First-principles data

Q: What does DFT (r2SCAN) give for Zr on Si's site next to interstitial Na in alpha-quartz SiO2 [P3221] (charge +1)?
A: The O Bader charge (one atom, 3.4 Å from the defect center) is -1.64 e, the O Bader charge (one atom, 3.5 Å from the defect center) is -1.64 e, the O Bader charge (one atom, 3.6 Å from the defect center) is -1.64 e, the ⟨q_Bader⟩ over 2 Si atoms at 3.7 Å from the defect centre is 3.25 e, the Si Bader charge (one atom, 4.0 Å from the defect center) is 3.25 e and the Si Bader charge (one atom, 4.1 Å from the defect center) is 3.26 e.